1. amorphous Zr71Si29 oxide: DFT-r2SCAN (remark: a learned potential made the glass) static relative permittivity 16.1
2. Hf29.6Mg5.6O64.8 glass: DFT-r2SCAN (remark: a learned potential made the glass) static relative permittivity 18.0
3. In22.1Zn9.7Zr8.5O59.8 glass: DFT-r2SCAN (remark: a learned potential made the glass) static relative permittivity 17.9
4. Hf17.5La10.2Al8.8O63.5 glass: DFT-r2SCAN (remark: a learned potential made the glass) static relative permittivity 18.6
5. Hf15.3Zr11.7La8.5Mg4.8O35.8N23.9 glass: DFT-r2SCAN (remark: a learned potential made the glass) static relative permittivity 24.1
6. amorphous Hf42Mg39La19 oxide: DFT-r2SCAN (remark: a learned potential made the glass) static relative permittivity 17.9
7. Si23.8Al6.9Zr3.8O65.5 glass: DFT-r2SCAN (remark: a learned potential made the glass) static relative permittivity 5.34
8. Hf19.3Ba9.3Si7Zr3.1O47.8N13.5 glass: DFT-r2SCAN (remark: a learned potential made the glass) static relative permittivity 15.9
9. Sc18.6Hf14.5Al4.1O62.9 glass: DFT-r2SCAN (remark: a learned potential made the glass) static relative permittivity 19.5
10. amorphous Si64B24Al7Ti5 oxide: DFT-r2SCAN (remark: a learned potential made the glass) static relative permittivity 4.09
11. Zn28Hf12.9Ga2.2O57 glass: DFT-r2SCAN (remark: a learned potential made the glass) static relative permittivity 16.8
12. Hf13.9Zr12.5Y8.3O65.3 glass: DFT-r2SCAN (remark: a learned potential made the glass) static relative permittivity 21.9
13. Al22.2Mg22.2O55.6 glass: DFT-r2SCAN (remark: a learned potential made the glass) static relative permittivity 8.99
14. germanium-silicon-selenium glass (29 at.% Ge, 18 at.% Si and 53 at.% Se): DFT-r2SCAN (remark: a learned potential made the glass) static relative permittivity 12.1
15. Hf19.7Ti13.7O66.7 glass: DFT-r2SCAN (remark: a learned potential made the glass) static relative permittivity 21.5
16. Ta25.8Sc3.9O70.3 glass: DFT-r2SCAN (remark: a learned potential made the glass) static relative permittivity 17.5